Calculated properties

1. ordered Hf$_{0.5}$Ti$_{0.5}$O$_2$ (space group Cmmm): r²SCAN (remark: has imaginary modes) wavenumber of the most imaginary phonon mode -173 cm-1, maximum phonon wavenumber 828 cm-1
2. K2PbCr2O8 (space group R-3m): r²SCAN (remark: has imaginary modes) wavenumber of the most imaginary phonon mode -47 cm-1, maximum phonon wavenumber 994 cm-1, frequency of the uppermost LO branch as q → 0 994 cm-1
3. GdYO3 (space group Pnma): r²SCAN (remark: has imaginary modes) wavenumber of the most imaginary phonon mode -111 cm-1, maximum phonon wavenumber 643 cm-1
4. Sb$_3$O$_2$F$_5$ (space group P2/c): r2SCAN+rVV10 (remark: has imaginary modes) wavenumber of the most imaginary phonon mode -16 cm-1, maximum phonon wavenumber 732 cm-1
5. Ca$_2$SiS$_4$ (space group Ama2): r²SCAN (remark: has imaginary modes) wavenumber of the most imaginary phonon mode -36 cm-1, maximum phonon wavenumber 556 cm-1, frequency of the uppermost LO branch as q → 0 556 cm-1
6. K$_3$Ca(CO$_3$)(PO$_4$) (space group P2$_1$/m): r²SCAN (remark: has imaginary modes) wavenumber of the most imaginary phonon mode -32 cm-1, maximum phonon wavenumber 1540 cm-1, frequency of the uppermost LO branch as q → 0 1540 cm-1
7. MnSn$_2$S$_4$ (space group Imma): r²SCAN (remark: has imaginary modes) wavenumber of the most imaginary phonon mode -138 cm-1, maximum phonon wavenumber 298 cm-1
8. FeZr$_2$F$_{11}$ (space group Ibam): r2SCAN+U (remark: has imaginary modes) wavenumber of the most imaginary phonon mode -131 cm-1, maximum phonon wavenumber 690 cm-1
9. ZrPt (space group Cmcm): r²SCAN (remark: has imaginary modes) wavenumber of the most imaginary phonon mode -19 cm-1, maximum phonon wavenumber 224 cm-1
10. Ba$_2$BiIrO$_6$ (space group P-1): r²SCAN (remark: has imaginary modes) wavenumber of the most imaginary phonon mode -468 cm-1
11. MgInTiS$_4$ (space group Imma): r²SCAN (remark: has imaginary modes) wavenumber of the most imaginary phonon mode -25 cm-1
12. Ba7Ir6O19 (space group C2/m): r²SCAN (remark: has imaginary modes) wavenumber of the most imaginary phonon mode -90 cm-1
13. c-Na$_3$PS$_4$: r²SCAN (remark: has imaginary modes) wavenumber of the most imaginary phonon mode -54 cm-1, maximum phonon wavenumber 558 cm-1, frequency of the uppermost LO branch as q → 0 557 cm-1
14. AgTaP2O6(P2O7) (space group P212121): r²SCAN (remark: has imaginary modes) wavenumber of the most imaginary phonon mode -23 cm-1, maximum phonon wavenumber 1340 cm-1
15. BaGaSbS$_4$ (space group P2$_1$/m): r2SCAN+rVV10 (remark: has imaginary modes) wavenumber of the most imaginary phonon mode -29 cm-1, maximum phonon wavenumber 419 cm-1, frequency of the uppermost LO branch as q → 0 419 cm-1
16. Si$_2$(CN$_2$)N$_2$ (space group Aea2): r²SCAN (remark: has imaginary modes) wavenumber of the most imaginary phonon mode -43 cm-1, maximum phonon wavenumber 2479 cm-1, frequency of the uppermost LO branch as q → 0 2478 cm-1